Calculated properties

We ran r2SCAN on IrPTe (Pbca) and found that its optical permittivity ε_opt is 17.4, its phonon contribution to the static permittivity is 4.20, its index of refraction is 4.17, its n_max − n_min is 0.460, its normal-incidence reflectance below the band gap is 0.376 and its α_e is 11.5 Å³ per formula unit.

When n-type carriers in HgSnS (P2₁/m) is calculated with HSE06 with spin–orbit coupling, the Seebeck coefficient at 600 K and a carrier concentration of 1e+18 cm⁻³ is 50 μV K⁻¹, the Seebeck coefficient at 600 K and a carrier concentration of 1e+19 cm⁻³ is 46 μV K⁻¹, the Seebeck coefficient at 600 K and a carrier concentration of 1e+20 cm⁻³ is -10 μV K⁻¹ and the Seebeck coefficient at 600 K and a carrier concentration of 1e+21 cm⁻³ is -68 μV K⁻¹.

We ran r2SCAN on GeRuSe (Pmn2₁) and found that its second-order elastic constant C44 is 125 GPa, its second-order elastic constant C55 is 65.9 GPa and its second-order elastic constant C66 is 112 GPa.

When cubic ZnIn₂S₄ (Fd-3m) is calculated with r2SCAN, the Fröhlich-model mass m* of valence-band holes is 1.5 m₀ and the Fröhlich effective mass for electrons is 0.15 m₀.

We ran r2SCAN on BiCdS₂Br (C2/m) (at 300 kelvin) and found that its median velocity of phonons carrying heat along the best-conducting direction is 1.3 km s⁻¹ and its median phonon scattering time for heat-carrying modes in the direction of best heat conduction is 4.4 ps.

We ran r2SCAN with spin–orbit coupling on hole-type charge carriers in MgTi₂O₅ (Cmc2₁) and found that its Seebeck coefficient at 600 K and a carrier concentration of 1e+18 cm⁻³ is 791 μV K⁻¹, its Seebeck coefficient at 600 K and a carrier concentration of 1e+19 cm⁻³ is 593 μV K⁻¹, its Seebeck coefficient at 600 K and a carrier concentration of 1e+20 cm⁻³ is 395 μV K⁻¹ and its Seebeck coefficient at 600 K and a carrier concentration of 1e+21 cm⁻³ is 205 μV K⁻¹.

When Ca₃(BO₃)P (P6₃/mmc) (at 600 kelvin) is calculated with r2SCAN, the lattice contribution to the thermal conductivity along a within one grain of size 100 nm is 1.6 W/m-K, the single-grain lattice thermal conductivity κ_l (b axis, 100 nm grain) is 1.6 W/m-K and the single-grain lattice thermal conductivity κ_l (c axis, 100 nm grain) is 1.5 W/m-K.

We ran HSE06 with spin–orbit coupling on chalcopyrite ZnSiAs₂ and found that its Seebeck coefficient at zero doping and T = 900 K is -152 μV K⁻¹.

We ran HSE06 with spin–orbit coupling on electrons in La4N2Te2S (C2/m) and found that its Seebeck coefficient at 300 K and a carrier concentration of 1e+18 cm⁻³ is -540 μV K⁻¹, its Seebeck coefficient at 300 K and a carrier concentration of 1e+19 cm⁻³ is -343 μV K⁻¹, its Seebeck coefficient at 300 K and a carrier concentration of 1e+20 cm⁻³ is -151 μV K⁻¹ and its Seebeck coefficient at 300 K and a carrier concentration of 1e+21 cm⁻³ is -27 μV K⁻¹.

When ordered Hg₀.₅Cd₀.₅Se (P3m1) (at 300 kelvin) is calculated with r2SCAN+rVV10, the phononic part of the thermal conductivity is 0.85 W/m-K, the lattice thermal conductivity without isotope scattering is 0.86 W/m-K, the lattice thermal conductivity of a polycrystal with 100 nm grains is 0.71 W/m-K, the lattice contribution to the thermal diffusivity is 0.61 mm²/s, the isochoric heat capacity Cv is 1.40 MJ/(m³ K) and the heat-capacity-weighted anharmonic linewidth (% of frequency) is 7.1.

We ran r2SCAN on Sr2HfO4 (P42/ncm) and found that its optical permittivity ε_opt is 3.76, its phonon contribution to the static permittivity is 16.3, its index of refraction is 1.94, its n_max − n_min is 0.001, its normal-incidence reflectance below the band gap is 0.102 and its α_e is 12.2 Å³ per formula unit.

When CdAl4As4Se (R3m) (at 300 K) is calculated with r2SCAN, the a-axis lattice thermal conductivity is 21 W/m-K, the κ_L,b is 21 W/m-K and the lattice thermal conductivity along [001] is 5.5 W/m-K.

We ran HSE06 with spin–orbit coupling on BaCuScSe₃ (Cmcm) and found that its intrinsic charge-carrier density (n_i, 900 K) is 1.1e+16 per cm³.

When BeZnSi₂P₄ (I-4) is calculated with r2SCAN, the Be-projected mean phonon frequency is 481 cm-1, the Zn-projected mean phonon frequency is 165 cm-1, the Si-projected mean phonon frequency is 363 cm-1 and the P-projected mean phonon frequency is 322 cm-1.

We ran r2SCAN+rVV10 on Ca₅As₄ (Cmce) (at 300 kelvin) and found that its phononic part of the thermal conductivity is 1.9 W/m-K, its lattice thermal conductivity without isotope scattering is 1.9 W/m-K, its lattice thermal conductivity of a polycrystal with 100 nm grains is 1.5 W/m-K, its lattice contribution to the thermal diffusivity is 1.2 mm²/s, its isochoric heat capacity Cv is 1.58 MJ/(m³ K) and its heat-capacity-weighted anharmonic linewidth (% of frequency) is 2.2.

We ran r2SCAN+rVV10 on Bi2Te3 (P-3m1) and found that its Bi-projected mean phonon frequency is 69 cm-1 and its Te-projected mean phonon frequency is 89 cm-1.